{"formula": "Al6P5As", "sg": "P3m1", "case": "+2% biaxial strain in the (0001) plane, other dimensions held", "xc": "WC", "computed band gap [eV]": 1.31}